Computed values

A (100)-oriented slab of BeZn2Te3 (~8 Å slab cut parallel to {110} of the cubic parent structure, with Se occupying the outermost Te sites) was studied in HSE, where its electron affinity (EA) equals 3.25 eV.